Computed values

DFT (PBE) run on Co3Cu2 in P3m1, +2% biaxial strain in the (0001) plane (remark: doubtful) finished: strain energy Es = 9.831 meV/atom
PET-OMAD-S (machine-learned potential) run on WCrSi4 in Cmmm, under biaxial strain of +1.6% in the (001) plane finished: strain energy Es = 10.09 meV/atom, average of the two in-plane principal stresses (tension taken as positive) = 7.693 GPa
DFT (PBEsol) run on K5AuAs2 in P63/mmc, +0.8% biaxial strain in the (10-10) plane finished: strain energy Es = 0.483 meV/atom, average of the two in-plane principal stresses (tension taken as positive) = 0.311 GPa
CHGNet 0.3.0 (machine-learned potential) run on Zr4WC5 in R-3m, +2.4% uniaxial strain along [0001], other dimensions held finished: strain energy Es = 7.371 meV/atom, uniaxial stress (tension positive) = 7.321 GPa
Vashishta (force field) run on silica in P6222, under biaxial strain of +3% in the (10-10) plane finished: strain energy Es = 6.582 meV/atom, average of the two in-plane principal stresses (tension taken as positive) = 2.479 GPa
DFT-LDA run on SnSiO4 in Cmmm, under biaxial strain of +0.8% in the (100) plane finished: strain energy Es = 2.116 meV/atom, average of the two in-plane principal stresses (tension taken as positive) = 4.318 GPa
DFT (PBEsol) run on yttrium orthoaluminate in R32, under uniaxial strain of -3% in the [0001] direction finished: strain energy Es = 5.443 meV/atom, uniaxial stress (tension positive) = -4.918 GPa
DFT (PBE) run on GeSi2N4 in Cc, under biaxial strain of -3% in the (001) plane finished: strain energy Es = 30.43 meV/atom, average of the two in-plane principal stresses (tension taken as positive) = -16.09 GPa
DFT (PBE) run on tetragonal lithium indium oxide, under uniaxial strain of +2% in the [001] direction finished: strain energy Es = 0.762 meV/atom, uniaxial stress (tension positive) = 1.032 GPa
PET-OMat-S (machine-learned potential) run on tantalum pentoxide in Pmmn, under biaxial strain of +1.5% in the (001) plane finished: strain energy Es = 10.32 meV/atom, average of the two in-plane principal stresses (tension taken as positive) = 7.603 GPa
PET-OMAD-S (machine-learned potential) run on InGa2As3 in Cm, +1.5% shear strain between [100] and [010] finished: strain energy Es = 0.477 meV/atom, shear stress σs = 0.410 GPa
DFT (PBEsol) run on Ti3Ta5C4 in P3m1, -1% uniaxial strain along [0001] finished: strain energy Es = 1.666 meV/atom, uniaxial stress (tension positive) = -3.683 GPa
DFT (PBEsol) run on Cu2ZnHfS4 in I-4, under uniaxial strain of +2% in the [110] direction finished: strain energy Es = 1.348 meV/atom, uniaxial stress (tension positive) = 1.178 GPa
PBE+D3(BJ) run on BiSbSe3 in R3m, -0.5% uniaxial strain along [11-20] finished: strain energy Es = 0.141 meV/atom, uniaxial stress (tension positive) = -0.320 GPa
PET-OMAD-S (machine-learned potential) run on TaNb2N3 in Pmn21, under biaxial strain of -0.8% in the (001) plane finished: strain energy Es = 2.869 meV/atom, average of the two in-plane principal stresses (tension taken as positive) = -5.454 GPa
DFT (PBEsol) run on Sn2GeSiO8 in Cmmm, under uniaxial strain of +1.5% in the [010] direction finished: strain energy Es = 2.819 meV/atom, uniaxial stress (tension positive) = 6.150 GPa